(Na, Nb) co-substituted perovskite SrTiO3 (1 Na on Sr sites and 1 Nb on Ti sites per 8 formula units) (single SQS realization, stress-free, space group Cm, pseudocubic a ≤ b ≤ c, single-domain, 0 K, fixed-strain (clamped) response) was studied in r2SCAN+rVV10 with PBEsol's Born charges and ε∞ (remark: this method missed its lab check; seems to include a switch that may be irreversible; the cell is polar, so this may be a frozen ferroelectric's response; its force constants are noisier than usual; omits the quantum motion that keeps real SrTiO3 non-polar), where its dielectric polarization induced by a c-axis bias of 1 MV/cm of the softer polarity equals 31.28 μC cm⁻² and its volumetric energy density stored on charging to 1 MV/cm along c with the softer bias polarity equals 8.61 J/cm³.